Computed values

r2SCAN+rVV10 run on cubic SrO (100) with a HfO2 (010) (Pbca) overlayer finished: work of separation = 1.57 J/m², shortest distance across = 2.01 Å, interface dipole = 3.36 eV
r2SCAN+rVV10 run on F-43m BeS(110) on Pm-3m BaSnO3(110) finished: work of separation = 1.38 J/m², shortest distance across = 1.54 Å, interface dipole = 1.30 eV